DFT results

Na2GeMoN4 [I-4, #82]
functional: optB88-vdW
electron band mass: 0.68 mₑ

RbSr2O6At [R-3]
functional: HISS+SOC
electron band mass: 0.69 mₑ

Ba3STe2 [I4/mmm, #139]
functional: PBEsol
remark: doubtful
electron band mass: 0.37 mₑ

BaMgPO4F [C2/c, #15]
functional: LDA
electron band mass: 0.45 mₑ

SrGaBS4 [P4/nbm, #125]
functional: r2SCAN+D3(BJ)-ATM+SOC
remark: doubtful
electron band mass: 0.48 mₑ

Mg2HgO3 [C2/c, #15]
functional: r2SCAN
remark: doubtful: the gap is so narrow that the bands may be inverted
electron band mass: 0.21 mₑ

ScGaAlN3 [Imm2]
functional: r2SCAN
electron band mass: 0.52 mₑ

Mg3Sb2O8 [R-3m, #166]
functional: BLYP
electron band mass: 0.31 mₑ

BaPtSO6 [P312]
functional: AM05
electron band mass: 2.11 mₑ

Sc2AsPSe6Te2 [P1, #1]
functional: PBEsol
electron band mass: 0.42 mₑ

MgHgZn2S4 [P-4m2]
functional: HISS
electron band mass: 0.22 mₑ

CsInC2S6 [R-3, #148]
functional: r2SCAN
remark: doubtful
electron band mass: 0.73 mₑ

Zn3ScAlS6 [R3m, #160]
functional: r2SCAN+D3(BJ)-ATM
electron band mass: 0.71 mₑ

HfSi2GeO8 [Cmmm, #65]
functional: TASK
remark: doubtful
electron band mass: 0.71 mₑ

ScNbO4 [C2/m, #12]
functional: HISS
electron band mass: 0.98 mₑ

Be2SnZn2Se5 [Imm2, #44]
functional: mBJ
electron band mass: 0.57 mₑ

YSi2NbO8 [I-4m2, #119]
functional: PBEsol
remark: doubtful
electron band mass: 2.12 mₑ

Mg3In2Se6 [R3, #146]
functional: PBEsol
electron band mass: 0.15 mₑ

Ba2InPO6 [Fm-3m, #225]
functional: HISS+SOC
electron band mass: 0.29 mₑ

In3Al4P4As3 [R3m, #160]
functional: PBEsol
electron band mass: 0.36 mₑ

MgZn4STe4 [I-4, #82]
functional: PBEsol
electron band mass: 0.11 mₑ

In3Al3GaSbAs6 [Cm, #8]
functional: HSE06
electron band mass: 0.07 mₑ

NaBaP [P4/nmm, #129]
functional: r2SCAN
electron band mass: 0.36 mₑ

Na2Bi2O2SSe [P4mm]
functional: PBEsol
electron band mass: 0.24 mₑ

Rb2CaMgBi2 [P-4m2, #115]
functional: PBEsol
electron band mass: 0.09 mₑ

IrTaO4 [I4_1md, #109]
functional: PBEsol
electron band mass: 1.44 mₑ

MgB2Se2S2 [Cm, #8]
functional: PBEsol
electron band mass: 0.54 mₑ

Cd2SnGeBr8 [P-1, #2]
functional: r2SCAN+rVV10
electron band mass: 0.51 mₑ

C3BrN [P21/m]
functional: vdW-DF3-opt1
remark: doubtful: it relaxed to a cell whose proportions differ from the given one's by over 8%
electron band mass: 0.91 mₑ

Al4NP2As [P-4m2, #115]
functional: PBEsol
electron band mass: 0.19 mₑ

Na2AgF3 [Immm, #71]
functional: r2SCAN+D4
electron band mass: 0.56 mₑ

KNa2VSe4 [I-42m, #121]
functional: r2SCAN
electron band mass: 1.10 mₑ